Q: What does Meep, on r²SCAN give for P1 Pr1 Rh2 in Cmcm?
A: The wire-grid polarisation extinction ratio for 365 nm light is 28.0 dB and the transmission of the wire grid at 365 nm is 66 %.

Q: What does Meep, on r²SCAN+rVV10 give for Cu1 Er5 S4 in C2/m?
A: The wire-grid polarisation extinction ratio for 365 nm light is 9.3 dB and the transmission of the wire grid at 365 nm is 64 %.

Task: estimate the Meep, on r²SCAN result for IrCu in P4/nmm.
Answer: wire-grid polarisation extinction ratio for 365 nm light 31.9 dB and transmission of the wire grid at 365 nm 70 %

Task: estimate the Meep, on r²SCAN result for gamma TiAl.
Answer: wire-grid polarisation extinction ratio for 365 nm light 25.8 dB and transmission of the wire grid at 365 nm 65 %

Task: estimate the Meep, on r²SCAN result for Fe2 Hf4 In5 in Pbam (gap: HSE06, wavelength: 365, period: 100, width: 30, height: 150).
Answer: wire-grid polarisation extinction ratio for 365 nm light 33.1 dB and transmission of the wire grid at 365 nm 67 %

Task: estimate the Meep, on r²SCAN result for Al1 Co1 Fe2 in Immm.
Answer: wire-grid polarisation extinction ratio for 365 nm light 26.9 dB and transmission of the wire grid at 365 nm 66 %

Task: estimate the Meep, on r²SCAN result for C1 N1 S2 Ti4 in P$\bar{3}$m1.
Answer: wire-grid polarisation extinction ratio for 365 nm light 19.8 dB and transmission of the wire grid at 365 nm 67 %

Task: estimate the Meep, on r²SCAN with the gap of HSE06 result for NaCl-type LaN.
Answer: wire-grid polarisation extinction ratio for 365 nm light 8.8 dB and transmission of the wire grid at 365 nm 78 %

Q: What does Meep, on r²SCAN give for Pt in Fm-3m?
A: The wire-grid polarisation extinction ratio for 365 nm light is 26.1 dB and the transmission of the wire grid at 365 nm is 72 %.

Q: What does Meep, on r²SCAN+rVV10 give for Cu2 Ge1 S1 Te2 in Imm2?
A: The wire-grid polarisation extinction ratio for 365 nm light is 22.0 dB and the transmission of the wire grid at 365 nm is 69 %.

Q: What does Meep, on r²SCAN give for Ge1 Ni2 in P6$_{3}$/mmc?
A: The wire-grid polarisation extinction ratio for 365 nm light is 22.6 dB and the transmission of the wire grid at 365 nm is 66 %.

Task: estimate the Meep, on r²SCAN result for Au1 Ba1 Si1 in P2$_{1}$3.
Answer: wire-grid polarisation extinction ratio for 365 nm light 25.8 dB and transmission of the wire grid at 365 nm 66 %

Q: What does Meep, on r²SCAN give for Al1 Co1 Sc4 in F$\bar{4}$3m?
A: The wire-grid polarisation extinction ratio for 365 nm light is 24.1 dB and the transmission of the wire grid at 365 nm is 66 %.

Q: What does Meep, on r²SCAN give for Ir2 P1 Y1 in I4$_{1}$/amd?
A: The wire-grid polarisation extinction ratio for 365 nm light is 27.8 dB and the transmission of the wire grid at 365 nm is 65 %.

Q: What does Meep, on r²SCAN with the gap of HSE06 give for SmMn$_{2}$O$_{5}$ mullite?
A: The wire-grid polarisation extinction ratio for 365 nm light is 2.8 dB and the transmission of the wire grid at 365 nm is 91 %.

Q: What does Meep, on r²SCAN with the gap of HSE06 give for Mg3 N4 U1 in I4/mmm?
A: The wire-grid polarisation extinction ratio for 365 nm light is 1.7 dB and the transmission of the wire grid at 365 nm is 94 %.

Q: What does Meep, on r²SCAN with the gap of HSE06 give for Al2 Mn1 Si1 in P4$_{2}$/mnm?
A: The wire-grid polarisation extinction ratio for 365 nm light is 41.5 dB and the transmission of the wire grid at 365 nm is 61 %.

Q: What does Meep, on r²SCAN give for Dy1 Na1 Pb6 in P4/mmm?
A: The wire-grid polarisation extinction ratio for 365 nm light is 23.4 dB and the transmission of the wire grid at 365 nm is 71 %.

Q: What does Meep, on r²SCAN give for Co6 In1 Ti5 in Cmmm?
A: The wire-grid polarisation extinction ratio for 365 nm light is 40.8 dB and the transmission of the wire grid at 365 nm is 65 %.

Q: What does Meep, on r²SCAN give for Sc5Ge3 in P63/mcm?
A: The wire-grid polarisation extinction ratio for 365 nm light is 21.4 dB and the transmission of the wire grid at 365 nm is 65 %.

Q: What does Meep, on r²SCAN give for Ge1 Hf1 Mn1 in P$\bar{6}$2m?
A: The wire-grid polarisation extinction ratio for 365 nm light is 29.4 dB and the transmission of the wire grid at 365 nm is 65 %.

Task: estimate the Meep, on r²SCAN with the gap of HSE06 result for half-Heusler GdPdBi.
Answer: wire-grid polarisation extinction ratio for 365 nm light 31.0 dB and transmission of the wire grid at 365 nm 65 %

Task: estimate the Meep, on r²SCAN+rVV10 result for Cu2SnTe2Se in Imm2.
Answer: wire-grid polarisation extinction ratio for 365 nm light 22.0 dB and transmission of the wire grid at 365 nm 68 %

Q: What does Meep, on r²SCAN give for Ga4 Mg4 Sm3 in Immm?
A: The wire-grid polarisation extinction ratio for 365 nm light is 28.1 dB and the transmission of the wire grid at 365 nm is 66 %.

Q: What does Meep, on r²SCAN with the gap of HSE06 give for Co1 O3 Ti1 in R$\bar{3}$?
A: The wire-grid polarisation extinction ratio for 365 nm light is 1.5 dB and the transmission of the wire grid at 365 nm is 94 %.

Task: estimate the Meep, on r²SCAN result for Co4 Fe5 Ge1 in C2/m.
Answer: wire-grid polarisation extinction ratio for 365 nm light 33.5 dB and transmission of the wire grid at 365 nm 67 %

Task: estimate the Meep, on PBEsol result for AcMgPb in I4/mmm (gap: HSE06, wavelength: 365, period: 100, width: 30, height: 150).
Answer: wire-grid polarisation extinction ratio for 365 nm light 30.9 dB and transmission of the wire grid at 365 nm 69 %

Q: What does Meep, on r²SCAN give for H5 Mn8 in P$\bar{4}$m2 (gap: HSE06, wavelength: 365, period: 100, width: 30, height: 300)?
A: The wire-grid polarisation extinction ratio for 365 nm light is 47.2 dB and the transmission of the wire grid at 365 nm is 48 %.

Q: What does Meep, on r²SCAN+rVV10 give for Ti4SnSe8 in R-3m?
A: The wire-grid polarisation extinction ratio for 365 nm light is 22.3 dB and the transmission of the wire grid at 365 nm is 68 %.

Task: estimate the Meep, on r²SCAN+U result for Fe2 O5 Te1 in P2$_{1}$/c (gap: own, wavelength: 365, period: 100, width: 30, height: 150).
Answer: wire-grid polarisation extinction ratio for 365 nm light 9.5 dB and transmission of the wire grid at 365 nm 79 %

Task: estimate the Meep, on r²SCAN result for Sb2 Tm5 in Cmcm.
Answer: wire-grid polarisation extinction ratio for 365 nm light 25.6 dB and transmission of the wire grid at 365 nm 66 %

Q: What does Meep, on r²SCAN with the gap of HSE06 give for Ba3 Cu2 O5 in Immm?
A: The wire-grid polarisation extinction ratio for 365 nm light is 12.0 dB and the transmission of the wire grid at 365 nm is 65 %.